Crystal & Space group & Case & Theory & Remark & Result \\
\hline
WMnCo2P2 & Pmn21 & - & GGA-PBEsol & - & D(E) averaged from about 0.4 eV below to about 0.4 eV above E_F 0.754 states/eV per atom; spin polarization P close to the Fermi level 1.14 %; maximum spin magnetic moment on a single atom 2.539 Bohr magnetons \\
Ge2Si2C & R3m & substitutional Ga impurity at the Si site (site 1 of 4), 25% Ga doping & PBE+D3(BJ) & - & D(E) averaged from about 0.4 eV below to about 0.4 eV above E_F 0.190 states/eV per atom \\
cubic Laves phase HfZn2 & - & - & LDA & - & D(E) averaged from about 0.4 eV below to about 0.4 eV above E_F 0.941 states/eV per atom \\
Pt2GeSi & Pmn21 & Ga substituting for Ge, 25% Ga & LDA & - & D(E) averaged from about 0.4 eV below to about 0.4 eV above E_F 0.245 states/eV per atom \\
TaNb5P6 & Imm2 & - & GGA-PBE & - & D(E) averaged from about 0.4 eV below to about 0.4 eV above E_F 0.257 states/eV per atom \\
Sb & C2/m & Ge at a substitutional site, 12.5% Ge doping, +0.75% biaxial strain in the (11-20) plane & GGA-PBEsol & doubtful & D(E) averaged from about 0.4 eV below to about 0.4 eV above E_F 0.351 states/eV per atom \\
ScTaMo4 & F-43m & neutral Mo-on-Ta antisite, 24-atom cell & GGA-PBE & - & D(E) averaged from about 0.4 eV below to about 0.4 eV above E_F 0.590 states/eV per atom \\
TiMoS2Se2 & P3m1 & - & LDA & doubtful & D(E) averaged from about 0.4 eV below to about 0.4 eV above E_F 0.266 states/eV per atom \\
Pb3Si2C3 & - & substitutional As impurity at the Pb site (next to 1 C) in a sheet, 8.33% As doping & GGA-PBEsol & - & D(E) averaged from about 0.4 eV below to about 0.4 eV above E_F 0.198 states/eV per atom \\
Pb4C3Ge & P-4m2 & substitutional B impurity at the C site (site 1 of 2), 16.7% B doping & r²SCAN & doubtful: the average over energy may be far from the value at the Fermi level itself, and can even change the other way & D(E) averaged from about 0.4 eV below to about 0.4 eV above E_F 0.154 states/eV per atom \\
Pt3Al & P4/mbm & substitutional Zn impurity at the Pt site (site 1 of 3), 8.33% Zn doping & revPBE & - & D(E) averaged from about 0.4 eV below to about 0.4 eV above E_F 0.376 states/eV per atom \\
TaNiSi & F-43m & neutral Si vacancy, periodic cell with 24 atoms & GGA-PBE & - & D(E) averaged from about 0.4 eV below to about 0.4 eV above E_F 0.457 states/eV per atom \\
LiPt2Sn & P63/mmc & - & GGA-PBEsol & - & D(E) averaged from about 0.4 eV below to about 0.4 eV above E_F 0.437 states/eV per atom \\
Co3PdSi4 & R3 & - & GGA-PBEsol & doubtful & D(E) averaged from about 0.4 eV below to about 0.4 eV above E_F 0.354 states/eV per atom \\
rock-salt YAs & - & - & GGA-PBEsol & - & D(E) averaged from about 0.4 eV below to about 0.4 eV above E_F 0.119 states/eV per atom \\
PbSnSe2Te & R3m & neutral Pb vacancy, periodic cell with 35 atoms & rVV10 & - & D(E) averaged from about 0.4 eV below to about 0.4 eV above E_F 0.509 states/eV per atom \\
TaMoSe4 & P-6m2 & Bi substituting for Mo, 1 in 4 & optB88-vdW & doubtful & D(E) averaged from about 0.4 eV below to about 0.4 eV above E_F 0.573 states/eV per atom \\
δ-WN & P-6m2 & substitutional Nb impurity at the W site, 1 in every 18 substituted & r²SCAN & - & D(E) averaged from about 0.4 eV below to about 0.4 eV above E_F 0.491 states/eV per atom \\
WMoGeSi3 & Cm & substitutional Ga impurity at the Ge site, 25% Ga doping & LDA & - & D(E) averaged from about 0.4 eV below to about 0.4 eV above E_F 0.222 states/eV per atom \\
pyrite-type PtBi2 & - & - & r²SCAN & - & D(E) averaged from about 0.4 eV below to about 0.4 eV above E_F 0.359 states/eV per atom \\
TaWMo2N4 & P3m1 & neutral interstitial C atom, periodic cell with 32 atoms & GGA-PBE & - & D(E) averaged from about 0.4 eV below to about 0.4 eV above E_F 0.337 states/eV per atom \\
PbSi5Ge6 & P3m1 & - & AM05 & - & D(E) averaged from about 0.4 eV below to about 0.4 eV above E_F 0.138 states/eV per atom \\
InAlNSb & P3m1 & neutral N vacancy, periodic cell with 36 atoms & r²SCAN & - & D(E) averaged from about 0.4 eV below to about 0.4 eV above E_F 0.209 states/eV per atom \\
LiB2C4 & Cmmm & neutral Li vacancy, periodic cell with 28 atoms & PBE+D3(BJ) & - & D(E) averaged from about 0.4 eV below to about 0.4 eV above E_F 0.222 states/eV per atom \\